Calculated properties

PET-OMAD-S (machine-learned potential) predicts that Cd7STe6 (space group R3m) has a volume per atom of 32.8 Å3/atom.

HSE06 predicts that Hf2TiO5 (hafnium titanium oxide) (space group Cmc21) (under an applied pressure of 6 GPa) has a volume per atom of 13.3 Å3/atom.

PET-OMat-S (machine-learned potential) gives the Ag-Al compound AgAl4 (space group R-3m) a volume per atom of 16.6 Å3/atom.

PET-OMat-S (machine-learned potential) predicts that the Sc-Co compound Sc4Co (space group I4/m) has a volume per atom of 21.0 Å3/atom.

ωB97X gives Zn2PbSe4 (zinc lead selenide) (space group I-42m) a volume per atom of 26.9 Å3/atom.

HSE06 gives ordered Mg0.25Cd0.75Te (space group I-42m) ((110)-plane biaxial strain: +0.75%) a volume per atom of 35.2 Å3/atom.

PET-MAD-S 1.6 (machine-learned potential) gives SrPbCu2As2 (space group P-3m1) a volume per atom of 21.8 Å3/atom.

PET-OMat-S (machine-learned potential) predicts that Ge4P5N3 (space group R3) has a volume per atom of 14.7 Å3/atom.

HSE12s gives SrAgPb (space group P-62m) a volume per atom of 28.9 Å3/atom.

r2SCAN predicts that Pb2SnZnTe4 (lead tin zinc telluride) (space group P4/mmm) has a volume per atom of 31.8 Å3/atom.

r2SCAN predicts that Sn3Ge (space group I-42d) has a volume per atom of 25.4 Å3/atom.

PET-OMAD-S (machine-learned potential) gives the Nb-Mo-Ru compound Nb3Mo2Ru (space group Cmmm) ((001)-plane biaxial strain: +0.75%) a volume per atom of 16.2 Å3/atom.

r2SCAN predicts that Ge2TiSiO8 (space group Pmmm) has a volume per atom of 9.3 Å3/atom.

MACE-MPA-0 (machine-learned potential) predicts that Zr4GeC2Se (space group P-6m2) has a volume per atom of 16.6 Å3/atom.

r2SCAN gives Ru4Co4Si3Ge (space group Pm) a volume per atom of 12.1 Å3/atom.

PET-OMat-S (machine-learned potential) predicts that the Mn-Fe-Pt-Ni compound MnFePtNi (space group P4mm) (under an applied pressure of 6 GPa) (remark: not the ground state) has a volume per atom of 12.9 Å3/atom.

OFR2 predicts that Nb4MnCrB4 (space group P4/m) has a volume per atom of 11.2 Å3/atom.

LDA gives the Li-Hf-Rh-Sn compound LiHfRhSn (space group F-43m) a volume per atom of 15.8 Å3/atom.

r2SCAN gives the Ta-Ti-Co compound TaTi3Co12 (space group Immm) (under an applied pressure of 4.5 GPa) (remark: doubtful) a volume per atom of 11.7 Å3/atom.

PBEsol predicts that the Mn-Co-Ni compound MnCo2Ni9 (space group I4/mmm) (I4/mmm site ordering, fraction of unlike pairs = 67%) has a volume per atom of 10.6 Å3/atom.

SevenNet-l3i5 (machine-learned potential) predicts that CoTiCl6 (space group R-3) has a volume per atom of 22.7 Å3/atom.

r2SCAN predicts that ordered GaP0.8As0.2 (space group R-3m) has a volume per atom of 17.2 Å3/atom.

PBEsol gives Cd2Hg4S3Se3 (space group P3m1) a volume per atom of 26.9 Å3/atom.

SevenNet-0 (machine-learned potential) predicts that Sc2PSbO8 (space group Cmmm) has a volume per atom of 10.9 Å3/atom.

SOGGA predicts that MnCoTiSi2 (space group I-4m2) has a volume per atom of 12.8 Å3/atom.

PBEsol predicts that Sc6Co3AsP2 (space group C2) (under an applied pressure of 10 GPa) has a volume per atom of 15.1 Å3/atom.

PBEsol predicts that Fe2NiZnP (iron nickel zinc phosphide) (space group P4/mmm) (remark: not the ground state) has a volume per atom of 13.8 Å3/atom.

r2SCAN gives Sn4SO7 (space group R3) a volume per atom of 12.1 Å3/atom.

PBEsol gives Zn2Si2Bi3Sb (space group C2) a volume per atom of 29.4 Å3/atom.

PET-OMat-S (machine-learned potential) gives the Fe-Pd-Ni compound FePdNi (space group Amm2) a volume per atom of 12.8 Å3/atom.

r2SCAN gives B2PSb (space group R3m) a volume per atom of 14.8 Å3/atom.

MACE-MPA-0 (machine-learned potential) predicts that GaIn3N2Sb2 (space group Pm) (remark: doubtful: it relaxed to a cell whose proportions differ from the given one's by over 8%) has a volume per atom of 23.8 Å3/atom.